amorphous In-Ga-Zn oxide (In:Ga:Zn = 1:2:1), O atom (neighbours Ga at 1.87 Å (which has 5 O), Ga at 1.88 Å (3 O), In at 2.08 Å (5 O); 2.57 Å from the defect) at an O vacancy (charge 0; the missing O was bonded to 1 In and 2 Ga; nearest metals Ga at 1.6 Å, Ga at 1.6 Å, In at 2.9 Å, Ga at 3.1 Å and Zn at 3.1 Å) / r2SCAN meta-GGA (remark: not checked against measurements; a learned potential made the glass; with the core hole its sign may differ) / initial-state O 1s core-level shift (CLS) from the mean O binding energy in the defect-free film: -0.09 eV / initial-state ΔBE(O 1s) vs. the same atom without the defect: 0.30 eV
bare (111)-oriented platinum surface, surface Pt atom (bonded to 9 Pt, and to C of the adsorbate; 0.2 Å above the adsorbate-free surface's top heavy atom; one of 2 alike) beside the adsorbed product of the step Et* → CH2=CH2* + H* (earlier: Et is adsorbed alone), adsorbed at an areal density of 0.94/nm² / r2SCAN on r2SCAN+rVV10 geometries (remark: the program warned about the relaxation's electronic state; the product may have lower forms) / atoms-in-molecules (AIM) charge on Pt in the ground state: 0.05 e / atoms-in-molecules (AIM) charge on Pt with the core vacancy present and its charge counted: 0.09 e
N on O's site near the interface of amorphous SiO2 on amorphous InGaZnO4, 2.5 Å into the amorphous InGaZnO4 from interface 1, at a site bonded to 1 Ga + 1 In + 1 Zn / r2SCAN meta-GGA (remark: one site in one model; a metastable level in HSE06; the glass itself may hold the carrier; a nearby site is lower; a lower state of another sort isn't counted; includes a wider rearrangement of the stack; not converged with the cell's size; an unsure charge correction; the same calculation in HSE06 missed its lab check) / (+4/+3) charge transition level above the VBM of amorphous InGaZnO$_{4}$: 0.94 eV
2H-MoS$_{2}$ (P63/mmc) substitutionally doped with vanadium to 5.8×10²⁰ cm⁻³ (3.12% of the molybdenum sites), layered bulk, neutral dopants in a periodic supercell, undoped r2SCAN+rVV10 lattice parameters, without SOC / TASK on r2SCAN+rVV10 geometries (remark: not checked against measurements) / E$_{VBM}$ − E$_{F}$ (pristine host, rigid bands, equal hole concentration): 0.335 eV / rigid-band DOS at E$_{F}$ of the host at the same p-type carrier concentration: 2.8e+21 per eV per cm³
wurtzite AlN in P6$_{3}$mc, complex formed by a Si-for-Al substitution and a N vacancy, M$_{tot}$ = 0 μ_B at q = +2, M$_{tot}$ = 1 μ_B at q = +1 / HSE06 hybrid DFT (remark: the pair isn't bound at some charges; such energies were too low in their lab check) / vertical optical emission energy, conduction band to defect, charge +2 before capture: 1.51 eV / vertical photoionization energy for electron emission from charge state +1: 3.34 eV / vertical PL energy, valence band hole captured by the defect at q = +1: 2.25 eV / E$_{abs}$ for hole photoemission to the valence band from q = +2 (vertical): 4.09 eV
rearranged form of bare monoclinic ZrO2(001), after replacing 0.9 O per nm² by S, reaction O(surface) + 1/2 S2(g) → S(surface) + 1/2 O2(g), 1.07 nm² cell / HSE06//r2SCAN+rVV10 (remark: not checked against measurements) / coverage-averaged reaction energy, 0 → this coverage: 1.42 eV
reaction Al(iPr-amd)(C2H5)2* → Al(C2H5)2* + iPr-amd* on Al/Cu-terminated η2-CuAl(001) (axes b < c < a), iPr-amd: N,N'-diisopropylacetamidinate / rev-vdW-DF2 (remark: this method missed its lab check) / activation energy from the adsorbed reactant: 0.08 eV / transition-state energy relative to the gas-phase reactant: -1.17 eV
F at an O vacancy near the interface of SiO$_{2}$ with the polar faces of 4H-SiC, 3.1 Å into the amorphous SiO$_{2}$ from interface 1, the Si face (0001) of 4H-SiC against SiO$_{2}$ / HISS (remark: one site in one model; not checked against measurements) / passivation energy E$_{pass}$ vs. F$_{2}$ molecules at E$_{F}$ = E$_{v}$ + E$_{g}$/2 of 4H-SiC (exothermic if negative): -5.04 eV / reaction energy of passivation by HF with 1/2 H$_{2}$ released (negative if exothermic), E$_{F}$ at mid-gap of 4H-SiC: -2.00 eV
the aqueous cleavage of the Si-O bond of Si(CH3)2(OH)-OSiH3 (a cluster model of a low-k organosilicate) by water (helped by NH3), 3 further explicit waters, etchant at 1 mol/L, associative path / PBE0-D3(BJ)/SMD//B3LYP-D4 (remark: this method missed its lab check) / relative Gibbs energy of the pre-reactive complex (25 °C, separated reactants as zero): 16.5 kJ mol⁻¹ / ΔG(INT) vs. separated reactants (adduct, 25 °C): 78.7 kJ mol⁻¹ / Gibbs energy at 25 °C of the second transition state, where the silicon–oxygen bond breaks, referenced to infinitely separated reactants: 80.7 kJ mol⁻¹ / Gibbs energy ΔG of the post-reactive complex relative to the reactants at infinite separation (25 °C): 19.3 kJ mol⁻¹
HfO$_{2}$/SiO$_{2}$/Si(110), Hf atom (bonded to 6 O at 1.95 to 2.33 Å; 3.3 Å from the defect's centre; 3.3 Å into the amorphous HfO2 from the SiO2/HfO2 interface nearest the channel's lower face) at an O vacancy (charge 0; 4.8 Å into the amorphous HfO2 from the SiO2/HfO2 interface nearest the channel's upper face) in a stack / HSE06 hybrid DFT (remark: one small model of the interface) / ground-state Hf partial charge from intrinsic atomic orbitals: 1.55 e
Ge-Sn bond oxidation in GeSn (modeled as a Ge(OH)$_{3}$-SnH$_{3}$ cluster) by peracetic acid (PAA) in aqueous solution, 3 additional explicit water molecules, 1 M etchant, stepwise oxidation / LC-ωPBE-D3(BJ)/SMD//B3LYP-D4 (remark: this method missed its lab check; the change with temperature is unreliable) / log10 of the pseudo-first-order Eyring rate constant per bond in s⁻¹ at 80 °C and 1 mol/L etchant: -6.3
Os in P63/mmc, dissolved In / optB86b-vdW on r2SCAN geometries (remark: the same calculation in r2SCAN missed its lab check on differences between solutes) / activation energy for vacancy-mediated diffusion at equilibrium, referenced to the most stable site: 5.76 eV